Calculated properties

a mean-field microkinetic model on RPBE//rev-vdW-DF2 (worse than guessing on published processes) run on thermal ALD of TiSi2 on Si/Ti-terminated C54-TiSi2(131) (axes a < b < c) from TiCpCl3, then SiH4, then H2, doses: 10 Pa for 2 s then 100 Pa for 10 s then 100 Pa for 10 s, with 5 s purges (remark: this model missed its lab check; the model has no sink for the precursor's carbon, so any that stays limits growth; some by-products' volatility is assumed; saturation is unsure, as dense layers rebuild the surface; no growth of TiSi2, with solid SiC favoured; that may be false, as this functional puts deposition too far uphill) finished: net Si deposition per ALD cycle at 200 °C = 0.00 atoms/nm², net Ti deposition per ALD cycle at 200 °C = 0.00 atoms/nm², net Si deposition per ALD cycle at 300 °C = 0.0076 atoms/nm², net Ti deposition per ALD cycle at 300 °C = 0.00 atoms/nm², net Si deposition per ALD cycle at 400 °C = 0.24 atoms/nm², net Ti deposition per ALD cycle at 400 °C = 0.12 atoms/nm²